{"formula": "Pd3GeSe5", "sg": "#146", "xc": "r2SCAN", "density ρ [g cm⁻³]": 7.202, "average nearest-neighbor distance ⟨d_NN⟩ [angstrom]": 2.503, "lattice parameter a [angstrom]": 6.595, "unit cell dimension c [angstrom]": 14.45, "average nearest-neighbor distance at the 3-coordinate Ge site [angstrom]": 2.494}
{"formula": "Ag2SiSe2S", "sg": "#36", "xc": "r2SCAN+rVV10", "calculated lowest direct bandgap [eV]": 1.640}
{"formula": "NaYIn2I6", "sg": "R3", "xc": "r2SCAN", "bulk modulus B [GPa]": 13}
{"formula": "HfTiVTe6", "sg": "P3m1", "xc": "r2SCAN+D3(BJ)", "magnetization M [μB per atom]": 0.1}
{"formula": "Cu4Ag2Al9", "sg": "#12", "xc": "EAM (force field)", "average volume per atom [Å^3/atom]": 16}
{"formula": "BaMn2Si2", "sg": "#139", "xc": "PBEsol+DMFT", "calculated electronic band gap [eV]": 0.0}
{"formula": "Mg6Zn4Se2TeS7", "sg": "Pm", "xc": "r2SCAN", "effective mass of electrons [m₀]": 0.22}
{"formula": "Sn4AtI7", "sg": "#8", "xc": "r2SCAN", "directional harmonic mean hole mass ⟨1/m_h*⟩⁻¹ [m₀]": 0.781}